IrNa5O6 (C2/m, #12) was studied in DFT-r2SCAN, where its net moment equals 0.2 μB per atom. CuGd2CsS4 (Cmcm, #63) was studied in r2SCAN+rVV10, where its net moment equals 0.0 μB per atom. Within DFT-r2SCAN, RuTlTeO6 (P312, #149) is found to have a net moment of 0.0 μB per atom. Mn5VTi4 (P4/mmm, #123) was studied in DFT-r2SCAN, where its net moment equals 0.4 μB per atom. GaVHf (P4/nmm, #129) was studied in DFT-r2SCAN, where its net moment equals 0.0 μB per atom. Within DFT-r2SCAN, CuS3O9 (Cc, #9) is found to have a net moment of 0.0 μB per atom. Within r2SCAN+U, Pt2FeK2O6 (C2/m, #12) is found to have a net moment of 0.0 μB per atom. Mn2AuSe4 (Fd-3m) was studied in DFT-r2SCAN, where its net moment equals 1.0 μB per atom. Within DFT-r2SCAN, SrAgCdF6 (C2) is found to have a net moment of 0.1 μB per atom. Ca2RhHfO6 (P21/c) was studied in DFT-r2SCAN, where its net moment equals 0.1 μB per atom. TlNiOs2O8 (P-3) was studied in r2SCAN+U, where its net moment equals 0.1 μB per atom. Within DFT-r2SCAN, GaIn2Sc8 (Immm, #71) is found to have a net moment of 0.4 μB per atom. MnBa3As3 (Cmce, #64) was studied in r2SCAN+rVV10, where its net moment equals 0.6 μB per atom. Within r2SCAN+rVV10, Tc2AmO8 (P-3m1, #164) is found to have a net moment of 0.6 μB per atom. MoMgCsCl6 (P312, #149) was studied in r2SCAN+U+rVV10, where its net moment equals 0.3 μB per atom. CoCr3P6O24 (P1, #1) was studied in r2SCAN+U, where its net moment equals 0.2 μB per atom.